First-principles data

r²SCAN gives a neutral Mn-on-Co antisite in TiMnCoSn [F-43m] (32-atom cell) a mean outward relaxation of the nearest neighbours around the defect of 0.031 Å and a largest displacement of a host atom of 0.057 Å. r²SCAN gives a neutral vacant zinc site (Va_Zn) (next to 4 Se) in CdZn4SSe4 [I-4m2] (30-atom cell) a mean outward relaxation of the nearest neighbours around the defect of -0.113 Å and a largest displacement of a host atom of 0.144 Å. HSE06 predicts that a neutral vacant oxygen site (Va_O) (site 4 of 4) in Zr2TiGeO8 [P1] (36-atom cell) has a mean outward relaxation of the nearest neighbours around the defect of 0.014 Å and a largest displacement of a host atom of 0.102 Å. r²SCAN predicts that neutral aluminum on the molybdenum site (Al_Mo) in TiMoAl6 [P4/mmm] (32-atom cell) has a mean outward relaxation of the nearest neighbours around the defect of 0.012 Å and a largest displacement of a host atom of 0.047 Å. r²SCAN gives a neutral vacant magnesium site (Va_Mg) (site 5 of 5) in Mg14InBi [P4/mmm] (32-atom cell) a mean outward relaxation of the nearest neighbours around the defect of -0.030 Å and a largest displacement of a host atom of 0.079 Å. r²SCAN gives a neutral vacant arsenic site (Va_As) in InGaAsSb [P2221] (32-atom cell) a mean outward relaxation of the nearest neighbours around the defect of 0.026 Å and a largest displacement of a host atom of 0.574 Å. r²SCAN gives a neutral B vacancy in Ba2Ir2BGe2 [C2/m] (28-atom cell) a mean outward relaxation of the nearest neighbours around the defect of 0.419 Å and a largest displacement of a host atom of 0.423 Å. r²SCAN predicts that neutral copper on the scandium site (Cu_Sc) (14-fold site) in Sc4Rh3Cu [P4/mmm] (32-atom cell) has a mean outward relaxation of the nearest neighbours around the defect of -0.078 Å and a largest displacement of a host atom of 0.244 Å. r²SCAN gives a neutral vacant manganese site (Va_Mn) in MgMnC2O6 [R-3] (40-atom cell) a mean outward relaxation of the nearest neighbours around the defect of 0.143 Å and a largest displacement of a host atom of 0.221 Å. r²SCAN gives a neutral vacant sulfur site (Va_S) in NiTeS2 [R-3m] (28-atom cell) a mean outward relaxation of the nearest neighbours around the defect of -0.047 Å and a largest displacement of a host atom of 0.745 Å. r2SCAN+D3(BJ) gives a neutral vacant platinum site (Va_Pt) (site 1 of 5) in Pt5SSe8Te [P3m1] (45-atom cell) a mean outward relaxation of the nearest neighbours around the defect of 0.067 Å and a largest displacement of a host atom of 0.275 Å. r²SCAN predicts that a neutral Y vacancy (14-fold site) in Y4Ag2InGa [R-3m] (32-atom cell) has a mean outward relaxation of the nearest neighbours around the defect of -0.048 Å and a largest displacement of a host atom of 0.418 Å. r²SCAN predicts that a neutral vacant zinc site (Va_Zn) (next to 2 Rh and 8 Zn) in LaRhZn11 [P-1] (26-atom cell) has a mean outward relaxation of the nearest neighbours around the defect of -0.069 Å and a largest displacement of a host atom of 0.155 Å. PBEsol predicts that neutral manganese on the nickel site (Mn_Ni) (next to 4 Fe, 4 Mn, 2 Ni and 2 Pd) in Mn2Fe4PdNi5 [P2/m] (24-atom cell) (remark: doubtful) has a mean outward relaxation of the nearest neighbours around the defect of 0.001 Å and a largest displacement of a host atom of 0.022 Å. r²SCAN predicts that a neutral vacant cadmium site (Va_Cd) in stannite Cu2CdGeS4 (32-atom cell) has a mean outward relaxation of the nearest neighbours around the defect of -0.176 Å and a largest displacement of a host atom of 0.184 Å. r²SCAN predicts that a neutral vacant zinc site (Va_Zn) in ZnVF5 [C2/c] (28-atom cell) has a mean outward relaxation of the nearest neighbours around the defect of 0.233 Å and a largest displacement of a host atom of 0.595 Å.